First-principles data

amorphous InGaZnO4, O atom (bonded to 2 Ga and 1 Zn; 3.56 Å from the defect) at interstitial H (charge -1; as H on metal; nearest metals Ga at 1.7 Å, Zn at 1.8 Å, Ga at 2.9 Å, Zn at 2.9 Å and Ga at 3.2 Å) by DFT-r2SCAN (remark: such values missed their lab check; a learned potential made the glass; usually not the lowest form at this charge) → ¹⁷O quadrupole coupling C_Q (eQV_zz/h) 4.37 MHz, quadrupole asymmetry parameter η 0.70